[r2SCAN+rVV10] β-Si3N4(0001) with 6.0 OH and 6.0 NH per nm², reaction Ru(tmm)(CO)3 → Ru(tmm)(CO)2* + CO (Ru(tmm)(CO)3 = tricarbonyl(trimethylenemethane)ruthenium) at a full inhibitor layer of (dimethylamino)trimethylsilane (bound by SiMe3(NMe2) + H* → SiC3H9* + C2H7N; 2.0 per nm²), less one molecule per cell,, 1.50 nm² cell (remark: an unconfirmed saddle; the slab has a lower form): length of the reacting Ru–O bond in the transition-state structure = 2.68 angstrom, length of the reacting Ru–C bond in the transition-state structure = 2.64 angstrom
[r2SCAN+rVV10] a-Al2O3 (7.2 OH/nm²), reaction Ru(tmm)(CO)3 → Ru(tmm)(CO)2* + CO (Ru(tmm)(CO)3 = tricarbonyl(trimethylenemethane)ruthenium) at a full inhibitor layer of acetylacetone (enol) (bound by Hacac + OH* → C5H7O2* + H2O; 3.6 per nm²), less one molecule per cell,, 1.11 nm² supercell (remark: an unconfirmed saddle; one patch of a glass that a learned potential made; the slab has a lower form): length of the reacting Ru–O bond in the transition-state structure = 3.02 angstrom, length of the reacting Ru–C bond in the transition-state structure = 2.97 angstrom
[r2SCAN+rVV10] methylated amorphous SiO2 (a model of SiOCH), with 2.8 Si-CH3 and 1.4 OH per nm², reaction Ru(tmm)(CO)3 → Ru(tmm)(CO)2* + CO (Ru(tmm)(CO)3 = tricarbonyl(trimethylenemethane)ruthenium) at a full inhibitor layer of (dimethylamino)dimethyl(3,3,3-trifluoropropyl)silane (bound by SiMe2(C2H4CF3)(NMe2) + H* → SiC5H10F3* + C2H7N; 0.7 per nm²), 1.45 nm² cell (remark: one patch of a glass that a learned potential made; the slab may have a lower form): length of the reacting Ru–O bond in the transition-state structure = 2.94 angstrom, length of the reacting Ru–C bond in the transition-state structure = 3.10 angstrom
[r2SCAN+rVV10] bare (111) face of copper, reaction RuO4 → RuO3* + O* at a full inhibitor layer of CF3COOH (bound by CF3COOH → C2O2F3* + ½ H2; 6.1 per nm²), less one molecule per cell,, 1.48 nm² supercell (remark: the inhibitors move aside, over an unknown barrier): length of the reacting Ru–O bond in the transition-state structure = 2.41 angstrom, length of the reacting Ru–Cu bond in the transition-state structure = 2.56 angstrom, length of the reacting O–Cu bond in the transition-state structure = 1.89 angstrom
[r2SCAN+rVV10] bare (0001) face of ruthenium, reaction RuO4 → RuO3* + O* at a full inhibitor layer of ethanethiol (bound by EtSH → C2H5S* + ½ H2; 6.3 per nm²), 1.57 nm² supercell (remark: the inhibitors move aside, over an unknown barrier): transition-state Ru-O distance of the reacting pairs, shorter of the two = 2.02 angstrom, longer forming-or-breaking Ru-O distance at the TS = 2.54 angstrom
[r2SCAN+rVV10] a-TiO2 (4.1 OH/nm²), reaction [C5H13O2Si]* + Ru(tmm)(CO)3 → [C5H13O2Si]Ru(tmm)(CO)2* + CO (Ru(tmm)(CO)3 = tricarbonyl(trimethylenemethane)ruthenium) at a full inhibitor layer of trimethoxy(propyl)silane (bound by Si(nPr)(OMe)3 + H* → SiC5H13O2* + CH4O; 2.0 per nm²), less one molecule per cell,, 1.46 nm² supercell (remark: one patch of a glass that a learned potential made): length of the reacting Ru–O bond in the transition-state structure = 2.74 angstrom, length of the reacting Ru–C bond in the transition-state structure = 2.76 angstrom